| compound | space group | system | functional | remark | surface energy γ [J m-2] |
|---|---|---|---|---|---|
| In₂ZrTe₃ (0 1 0) surface | C2/m | 6.4 Å film | HSE06 | doubtful: it includes the strain energy of another functional's geometry | 0.51 |
| CuO₂Br (112̄0) surface | R3̄m | 4.7 Å film | r2SCAN | doubtful: it includes the strain energy of another functional's geometry | 0.60 |